Simulation summary

With r²SCAN ΔSCF on r²SCAN+rVV10 geometries, we obtain for a surface O atom (bonded to Zn, and to Mo of the adsorbate; 0.6 Å above the adsorbate-free surface's top heavy atom) beside the adsorbed product of the step O-H* + MoO2Cl2 → O-MoO2Cl* + HCl on hydroxylated wurtzite ZnO(0001), with 5.6 bridging OH per nm² (coverage 0.92 per nm²) (remark: its lab check passed, but had no case like this; the slab has an unscreened polarization field; the product may have lower forms) a final-state (screening) part of the O 1s shift (relative to the substrate's own line) of -0.03 eV.